Computed values

With PBEsol, we obtain for Al$_{3}$Cu$_{6}$Mo$_{2}$Ta (Cmmm, No. 65) a formation energy of -0.07 eV atom⁻¹.
Calculations on As$_{2}$S$_{2}$Te (R3m, No. 160) with vdW-DF2 yield a formation energy of -0.09 eV atom⁻¹.
Calculations on BLuS$_{3}$ (C2/m, No. 12) with r2SCAN yield a formation energy of -1.26 eV atom⁻¹.
Calculations on the titanium gold indium nitride Ti4AuInN2 (P-6m2) with PET-OMat-S (machine-learned potential) yield a formation energy of -1.13 eV atom⁻¹.